ωB97X-D3(BJ) predicts that gaseous HfCpBr3⁺ (doublet, cation of: tribromo(cyclopentadienyl)hafnium) has a least positive Hirshfeld spin population of any bromine atom of 0.02 and a highest Hirshfeld atomic spin density on any Br atom of 0.23. ωB97X-D3(BJ) gives gaseous RhClBr2⁺ (quartet, cation of: dibromochlororhodium) (remark: a ground state's spin is unsure; the ion may have a lower form) a least positive Hirshfeld spin population of any bromine atom of 0.49 and a highest Hirshfeld atomic spin density on any Br atom of 0.52.